First-principles data

GGA-PBEsol run on CeAs5 (P21/m) finished: E_form = -0.4 eV per atom